1. CsCl-type CoTi, Ti-site Ag (Ag_Ti), doped with 12.5% silver: r²SCAN (remark: doubtful) unit cell dimension a 2.986 angstrom, average distance from the dopant site to its 8 nearest neighbors 2.668 angstrom, change in average atomic volume -0.291 %
2. M-type lutetium tantalate, Lu-site Bi (Bi_Lu), 1-in-4 replacement: HSE unit cell dimension a 6.959 angstrom, b lattice parameter 10.95 angstrom, lattice parameter c 5.037 angstrom, average distance from the dopant site to its 8 nearest neighbors 2.422 angstrom, change in average atomic volume 2.571 %